Simulation summary

optB88-vdW//r²SCAN+rVV10 gives the reaction Mo(PhEt)2 → C16H19Mo* + H* (by C-H scission; Mo(PhEt)2 = bis(ethylbenzene)molybdenum) at a full inhibitor layer of acetic acid (bound by AcOH → C2H3O* + O* + ½ H2; 3.9 per nm²), less one molecule per cell, on bare molybdenum(110) (1.54 nm² periodic slab model) (remark: not checked against measurements; the inhibitors move aside, over an unknown barrier) an adsorbed-product state energy with respect to the isolated reactants of -1.92 eV.
scalar-relativistic LDA gives a single gas-phase pair of neutral Ga and Te atoms (most stable electronic state found, E = 0 for the dissociated atoms) (remark: not checked against measurements) an E_int at R = 0.8 Å of 462.9 eV, an E_int at R = 0.9 Å of 280.5 eV, an E_int at R = 1 Å of 171.4 eV, an E_int at R = 1.1 Å of 106.7 eV, an E_int at R = 1.2 Å of 67.41 eV and an E_int at R = 1.3 Å of 42.82 eV.